| compound | space group | functional | remark | result | experimental value |
|---|---|---|---|---|---|
| Ba1 Co2 Ge1 P1 | No. 107 | DFT-r2SCAN | - | real part ε_1 of the complex permittivity for 633 nm light -1.2; imaginary part of the dielectric function at 633 nm 12 | - |
| Cd1 Mg2 Se5 Zn2 | No. 44 | r2SCAN+rVV10 | - | energy offset between the first and second valence bands 0.10 eV | - |
| Ge2ON2 | Cc | r2SCAN shifted to the HSE06 gap | - | zero-frequency electronic refractive index 1.93; high-frequency relative permittivity 3.74; RI at 589 nm 1.97; zero-frequency electronic birefringence Δn(0) 0.084; refractive-index anisotropy at 589 nm 0.088; Abbe number (ν_d) 38 | Ge2ON2 (phase not stated): refractive index 1.8 (film, GeO2 layer nitrided by long ammonia anneal) |
| Rb3NaCu2F9 | P-3m1 | DFT-r2SCAN | - | separation of the two highest valence bands in the VBM spin channel 0.93 eV | - |
| Mo3 Nb3 W2 | No. 71 | DFT-r2SCAN | - | Fermi-level DOS including spin-orbit effects 0.48 per eV per atom | - |
| Bi2 Ga1 Ni1 O6 | No. 146 | r2SCAN+U | - | convex hull distance ΔE_hull 91 meV/atom; theoretical density 8.73 g/cm^3; heat of formation with spin-orbit effects included -1.329 eV atom⁻¹ | - |
| Ga11 La6 O28 Ta1 | No. 5 | DFT-r2SCAN | - | CBM effective mass 0.54 m_e | - |
| Au4 Ga2 Sc1 Y1 | No. 166 | DFT-r2SCAN | - | partial DOS of Y 4d states at E_F per eV and Y atom 0.74; partial DOS of Sc 3d states at E_F per eV and Sc atom 0.70; partial DOS of Au 5d states at E_F per eV and Au atom 0.098; partial DOS of Ga 4s states at E_F per eV and Ga atom 0.050; partial DOS of Ga 4p states at E_F per eV and Ga atom 0.47 | - |
| Cu1 Hf1 Li2 O4 | No. 119 | r2SCAN shifted to the HSE06 gap | - | zero-frequency electronic refractive index 2.16; high-frequency relative permittivity 4.65; RI at 589 nm 2.29; zero-frequency electronic birefringence Δn(0) 0.367; refractive-index anisotropy at 589 nm 0.510; Abbe number (ν_d) 8.9 | - |
| C10H11Cl4CuN3 | No. 2 | r2SCAN+rVV10 shifted to the HSE06 gap | - | principal refractive index at 589 nm (7° from a) 1.63; refractive index at 589 nm normal to the ab plane 1.90; n (λ = 589 nm, E at 25° to b) 2.05 | - |
| Cr1 Rh6 V1 | No. 123 | DFT-r2SCAN | - | unsigned quadrupole coupling constant (QCC) of Cr 2.36 MHz; highest NQR transition frequency for Cr 1.18 MHz | - |
| Ca2Sn3 | P4/mbm | DFT-r2SCAN | - | ΔE_f -0.58 eV atom⁻¹ | - |
| O8 Pb1 U3 | No. 2 | r2SCAN+U shifted to the HSE06 gap | - | zero-frequency electronic refractive index 2.43; high-frequency relative permittivity 5.88; RI at 589 nm 2.73; zero-frequency electronic birefringence Δn(0) 0.141; refractive-index anisotropy at 589 nm 0.408; photon energy at which the direct absorption coefficient reaches 1 μm⁻¹ 1.98 eV | - |
| NaTl | Fd-3m | DFT-r2SCAN | - | partial DOS of Tl 6s states at E_F per eV and Tl atom 0.073; partial DOS of Tl 6p states at E_F per eV and Tl atom 0.38 | - |
| Cl6 Cs1 In1 Mg1 | No. 149 | r2SCAN + spin-orbit coupling | - | SOC-corrected r2SCAN band gap 4.56 eV | - |
| Al1 S6 Y3 | No. 36 | DFT-HSE06 | - | theoretical band gap 3.22 eV | - |
| Ba1 F5 In1 | No. 71 | DFT-r2SCAN | - | G 18.0 GPa; elastic modulus 49.0 GPa; Poisson coefficient 0.36; theoretical density 4.09 g/cm^3; inverse volume compressibility 55.3 GPa; elastic anisotropy index Aᵁ 14 | - |
| Al2 O6 W1 | No. 162 | DFT-r2SCAN | - | Pugh ratio (K/G) 1.46; longitudinal elastic wave velocity (v_l) 8.83 km/s; transverse sound velocity 5.29 km/s; v_m 5.85 km/s; θ_D 828 K; lower limit of lattice thermal conductivity 2.4 W/(m·K) | - |
| Ag3 C6 Cd1 K1 N6 | No. 149 | r2SCAN shifted to the HSE06 gap | - | zero-frequency electronic refractive index 1.75; high-frequency relative permittivity 3.08; RI at 589 nm 1.81; zero-frequency electronic birefringence Δn(0) 0.124; refractive-index anisotropy at 589 nm 0.101; Abbe number (ν_d) 17 | - |
| LaRhAuGe2 | P4/nmm | DFT-r2SCAN | - | volume-normalized absorption cross section of a small nanosphere in water (400–700 nm) 21 μm²/μm³; volume-normalized absorption cross section of a small nanosphere in water (700–1350 nm) 7.0 μm²/μm³ | - |
| Li1 Na3 O6 Pb2 | No. 12 | DFT-r2SCAN | - | mean net atomic charge of Na from Bader analysis 0.87 e; mean net atomic charge of Li from Bader analysis 0.91 e; mean net atomic charge of Pb from Bader analysis 2.04 e; mean net atomic charge of O from Bader analysis -1.27 e | - |
| B1 Mo1 Nd1 O6 | No. 14 | DFT-r2SCAN | 4f levels left out | theoretical band gap 3.98 eV | - |
| Ga2 La1 Ru3 | No. 191 | DFT-r2SCAN | - | theoretical band gap 0.00 eV | - |
| Au4 Ca1 Mg2 Zn1 | No. 166 | DFT-r2SCAN | - | real part ε_1 of the complex permittivity for 633 nm light -12; imaginary part of the dielectric function at 633 nm 17 | - |
| C1 Ga1 La1 | No. 12 | DFT-r2SCAN | - | ρλ product along the least favorable axis 51.3 ×10⁻¹⁶ Ω m² | - |
| Ga1 Ru2 W1 | No. 225 | DFT-r2SCAN | - | absorptive part of the interband relative permittivity at 0.5 eV 31; absorptive part of the interband relative permittivity at 0.75 eV 31; absorptive part of the interband relative permittivity at 1 eV 17; absorptive part of the interband relative permittivity at 1.25 eV 11; absorptive part of the interband relative permittivity at 1.5 eV 7.9; absorptive part of the interband relative permittivity at 2 eV 20 | - |
| Ca1 Ir3 Zr2 | No. 123 | DFT-r2SCAN | - | Fermi-level DOS including spin-orbit effects 0.55 per eV per atom; atomisation energy per atom including spin-orbit effects 6.17 eV atom⁻¹ | - |
| K2 Mg1 O8 Si3 | No. 1 | DFT-r2SCAN | - | electron DOS mass m_de 0.49 m_e; effective conduction band density of states (300 K) 8.7e+18 cm⁻³; CB1–CB2 separation 2.85 eV; effective hole mass 24 m_e; DOS effective mass m*_DOS (holes) 22 m_e; valence band effective density of states N_v at 300 K 2.5e+21 cm⁻³ | - |
| F4 In1 Ti1 | No. 15 | r2SCAN+U | - | VBM offset between the two spin channels 0.78 eV; fully spin-polarised energy range at the bottom of the conduction band 0.52 eV | - |
| SrScIn2 | Pmma | DFT-r2SCAN | - | ρλ product along the least favorable axis 24.2 ×10⁻¹⁶ Ω m² | - |
| In2 Pd1 Sn2 | No. 141 | DFT-r2SCAN | - | ħω_p (intraband, unscreened) 5.71 eV; lowest bare plasma energy over all polarisations 4.83 eV; lowest plasmon energy ħω_pl 11.94 eV; Q_LSP (−ε′/ε″) at 633 nm 0.70; percentage of solar radiation absorbed by an opaque slab 23 %; visible light transmittance of a 10 nm film 15 % | - |
| Br1 S2 Sb1 Sn1 | No. 11 | r2SCAN+rVV10 | - | m* of holes at 6° from the a-axis 0.87 m_e; hole effective mass along the b axis 2.8 m_e; hole effective mass m_h* at 6° from the (001) normal 3.2 m_e | - |